Calculated properties

orthorhombic HfCuZn₄ (Cmmm)
functional: r²SCAN
density of states within about 0.4 eV of the Fermi level: 0.351 states/eV per atom

tetragonal PtAu₃Pd₂Cu₆ (I4mm)
functional: GGA-PBEsol
formation energy: -0.11 eV/atom

cubic MnAu₂Ga (Fm3̄m), point defect Cd_Ga, site fraction 1/8
functional: BEEF-vdW
substitution energy: -0.01 eV

CaHf2Ir2 (I4/mmm), (100) surface, 6.6 Å film
functional: r2SCAN+SOC
surface energy: 1.76 J/m2